amorphous SiO2 with 4.1 OH per nm², reaction C6H4N3* + H2O → benzotriazole + OH* at a full inhibitor layer of benzotriazole (bound by benzotriazole + OH* → C6H4N3* + H2O; 2.1 per nm²), 1.45 nm² cell
functional: ωB97M-V//r²SCAN+rVV10
remark: r2SCAN+rVV10 missed its lab check on layers' densities and losses; a higher saddle may lie on the way; one patch of a glass that a learned potential made; the slab has a lower form
activation barrier from the adsorbed state: 0.77 eV
apparent barrier (transition state vs. separated reactants): 0.09 eV

(2×2) oxygen-covered Ru(0001) surface (¼ ML in threefold hcp sites), reaction RuCp2 → C10H9Ru* + H* (by C-H scission, on the surface's metal atoms; RuCp2 = bis(cyclopentadienyl)ruthenium), surface cell area 1.01 nm²
functional: RPBE//r²SCAN+rVV10
remark: r2SCAN+rVV10 missed its lab check on barriers
activation barrier from the adsorbed state: 0.70 eV
apparent barrier (transition state vs. separated reactants): 1.13 eV

clean Si(001)-2×1, reaction SiH3CH3(g) → SiH2CH3* + H* (dissociative adsorption; SiH2CH3 goes to the Ge atom and H to the Si atom) at the two atoms of one dimer (bare Si and bare Ge), 2.36 nm² cell
functional: r²SCAN+rVV10
remark: this method missed its lab check on barriers
activation energy from the adsorbed state: 0.42 eV
apparent activation energy (TS relative to the separated reactants): -0.24 eV
reverse barrier: 1.81 eV
energetic span of the reaction path (largest rise from any state to a later one): 0.42 eV

(111) surface of silicon with one H atop every top-layer Si atom, etch step (*Si)3SiH + NH3(g) → (*Si)2SiH(NH2) + *SiH (NH3 breaking the Si-Si back bond), 1.15 nm² supercell
functional: HSE06-D3(BJ)//r²SCAN+rVV10
remark: r2SCAN+rVV10 missed its lab check on barriers
activation energy from the adsorbed state: 1.83 eV
energy of the transition state relative to the isolated reactants: 1.71 eV
reverse barrier: 1.03 eV
effective barrier, defined as the largest rise from any state to a later state: 1.83 eV

(0001) surface of β-Si3N4 with 6.0 OH and 6.0 NH groups per square nanometre, reaction EtOH → OEt* + H* (by O-H scission, opening one of the surface's Si-N bonds; EtOH = ethanol), surface cell area 1.50 nm²
functional: rev-vdW-DF2//r²SCAN+rVV10
remark: r2SCAN+rVV10 missed its lab check on barriers; the slab has a lower form
activation barrier from the adsorbed state: 2.25 eV
apparent barrier (transition state vs. separated reactants): 1.52 eV

amorphous InGaZnO4 with 6.9×10¹⁴ OH/cm², reaction C4H9S* → C4H8 + S* + H* at a full inhibitor layer of butanethiol (bound by BuSH + OH* → C4H9S* + H2O; 5.2 per nm²), surface cell area 1.16 nm²
functional: optB88-vdW//r²SCAN+rVV10
remark: r2SCAN+rVV10 missed its lab check on layers' densities and losses; one patch of a glass that a learned potential made; other bonds change too; the slab has a lower form
E_a: 1.92 eV
reaction energy to the adsorbed products: 0.27 eV
reaction energy ΔE, products fully separated: 0.79 eV
desorption energy E_des of the gas-phase product: 0.52 eV

w-CoO(0001) with a bridging OH density of 5.7 × 10¹⁴ cm⁻² (Co native oxide model), reaction H2 → H* + H*, surface cell area 1.40 nm²
functional: rev-vdW-DF2//r²SCAN+rVV10
remark: r2SCAN+rVV10 missed its lab check on barriers; this method nearly closes the oxide's gap
activation barrier from the adsorbed state: 0.32 eV
apparent barrier (transition state vs. separated reactants): 0.27 eV

bare monoclinic HfO2(-111), etch step PF3(g) → F (on 1 Hf) + PF2 (on 2 Hf and 1 O) (PF3 breaking its P-F bond), 1.31 nm² cell
functional: RPBE//r²SCAN+rVV10
remark: not checked against measurements; the path starts from an adduct; the saddle covers only a later part of the step
activation energy from the adsorbed state: -0.05 eV
energy of the transition state relative to the isolated reactants: -0.01 eV
effective barrier, defined as the largest rise from any state to a later state: 0.04 eV

Ge(111):H (1 H per top Ge), etch step (*Ge)3GeF + HF(g) + HF(g) → (*Ge)2GeF2 + *GeH + HF(g) (HF breaking the Ge-Ge back bond, with a second HF as the proton's relay), cell area 1.25 nm²
functional: r²SCAN+rVV10
remark: this method missed its lab check on barriers
activation energy from the adsorbed state: 2.17 eV
E(TS) − E(separated reactants): 1.23 eV
E(TS) − E(adsorbed products): 1.41 eV

bare Cu(111), reaction AlEt3 → AlEt2* + Et* (AlEt3 = triethylaluminium), 0.88 nm² cell
functional: rev-vdW-DF2//r²SCAN+rVV10
remark: r2SCAN+rVV10 missed its lab check on barriers; crowded by its periodic images
activation barrier from the adsorbed state: 0.16 eV
apparent barrier (transition state vs. separated reactants): -0.86 eV

AlN(0001) with θ(NH2) = 0.75 and θ(NH3) = 0.25 per top-layer Al atom, reaction N-H* + Mo(NtBu)2(NMe2)2 → N-Mo(NtBu)(NHtBu)(NMe2)2* (Mo(NtBu)2(NMe2)2 = bis(tert-butylimido)bis(dimethylamido)molybdenum), surface cell area 1.00 nm²
functional: optB88-vdW//r²SCAN+rVV10
remark: r2SCAN+rVV10 missed its lab check on barriers; a lower path may exist; crowded by its periodic images; the polar slab has an unscreened field; the saddle may be that of another motion
activation barrier from the adsorbed state: 2.00 eV
apparent barrier (transition state vs. separated reactants): 0.71 eV

Al2SiO5 with an amorphous structure, reaction Si-O + HF → Si-F + H-O of one molecule with one Si-O bond, local environment of one typical 1.7 Å bond: 4 O around the attacked Si, 2 Si and 1 Al around the leaving O, whose remaining bonds make 92° and 139° with that bond
functional: r²SCAN on r²SCAN+rVV10 geometries
remark: barely checked against measurements; a learned potential made the glass; other bonds change too; probably about 0.2 eV too low, to judge by coupled cluster on molecules; the search is unsure in glasses with a metal; includes the molecule's move from another atom, where it may react more easily
transition-state energy above the molecule's lowest state beside the bond: 1.39 eV

TiO2 with an amorphous structure, reaction Ti-O + H2 → Ti-H + H-O of one molecule with one Ti-O bond, one typical site with d(Ti–O) = 2.22 Å, CN(attacked Ti) = 6 O, CN(leaving O) = 4 Ti, ∠Ti–O–Ti = 101°, 109° and 141° to this bond
functional: PBE0-D3(BJ) on r²SCAN+rVV10 geometries
remark: barely checked against measurements; a learned potential made the glass; other bonds change too; probably about 0.2 eV too low, to judge by coupled cluster on molecules; the search is unsure in glasses with a metal; reducing the cations instead may be far more favourable
transition-state energy above the molecule's lowest state beside the bond: 1.88 eV

bare TiN(100), reaction MoOCl4 → MoOCl3* + Cl* at a full inhibitor layer of butylphosphonic acid (bound by BuPO3H2 → PC4H10O3* + ½ H2; 5.6 per nm²), 1.78 nm² cell
functional: rev-vdW-DF2//r²SCAN+rVV10
remark: not checked against measurements; a surface atom is drawn up, over an unknown barrier; from a constrained structure, not a true saddle; its electronic state is in doubt; the adsorbed precursor is ionized, so this holds only at about one per cell
activation barrier from the adsorbed state: 6.36 eV

clean (110) facet of W, reaction C6H18NSi2* + H2O → SiMe3(NHSiMe3) + OH* at a full inhibitor layer of hexamethyldisilazane (bound by SiMe3(NHSiMe3) → Si2C6H18N* + ½ H2; 2.0 per nm²), surface cell area 1.48 nm²
functional: r²SCAN+rVV10
remark: this method missed its lab check on layers' densities and losses; a higher saddle may lie on the way; includes a rearrangement of the surface; some of the layer's molecules broke further as it was packed
activation barrier from the adsorbed state: 1.02 eV

a-SiCN:H with 21 at.% H (modeled as Si46N32C26H28), reaction Si-N + H2O → Si-OH + H-N of one molecule with one Si-N bond, bond with min. E_TS among those tested
functional: r²SCAN+rVV10
remark: barely checked against measurements; the glass is a bond-switching model; this glass's gap and easiest reactions may be those of defects; probably about 0.2 eV too low, to judge by coupled cluster on molecules
transition-state energy above the molecule's lowest state beside the bond: 0.45 eV

In0.25Ga0.75N (000-1) face covered with adsorbed hydrogen, reaction Mg(C5H5)2(g) + H* → MgC5H5* + C5H6(g) (exchange with a surface group; the molecule's C atom bonds to the surface group's H atom, and the rest of the molecule stays on the surface) at a surface N atom, three-quarters of the surface atoms H-terminated, A = 1.11 nm² per cell
functional: HSE06-D3(BJ)//r²SCAN+rVV10
remark: not checked against measurements; a higher saddle may lie on the way; a lower path may exist; one random arrangement of the alloy
activation energy from the adsorbed state: 2.63 eV
apparent activation energy (TS relative to the separated reactants): 1.19 eV
reverse activation barrier measured from the adsorbed final state: 1.85 eV
energetic span of the reaction path, desorption included (largest rise from any state to a later one): 2.63 eV

NiAl(110) with a terrace F coverage of 4.3 nm⁻², etch step *AlF2 + *F → AlF3(g) (the Al is an adatom, and takes F from the terrace), 0.92 nm² supercell
functional: rev-vdW-DF2//r²SCAN+rVV10
remark: not checked against measurements; the saddle may be that of another motion
E_a: -0.02 eV
reverse reaction barrier with the products still adsorbed: 0.71 eV
effective barrier including desorption, defined as the largest rise from any state to a later state: 1.67 eV

clean a-Al2O3 surface, reaction Ru(EtCp)2 → Ru(EtCp)* + EtCp* (Ru(EtCp)2 = bis(ethylcyclopentadienyl)ruthenium), surface cell area 1.11 nm²
functional: optB88-vdW//r²SCAN+rVV10
remark: r2SCAN+rVV10 missed its lab check on barriers; includes a rearrangement of the surface; one patch of a glass that a learned potential made; the saddle covers only part of the step
activation barrier from the adsorbed state: 2.21 eV

4H-SiC(000-1) with all other sites capped by H, reaction CH3* → CH2* + H* (decomposition of an adsorbed fragment; the group's H moves to a surface C atom that is two bonds from its site) at two neighbouring top atoms (C-CH3 and bare C), 0.98 nm² supercell
functional: HSE06-D3(BJ)//r²SCAN+rVV10
remark: r2SCAN+rVV10 missed its lab check on barriers
E_a: 1.37 eV
reverse barrier: 1.54 eV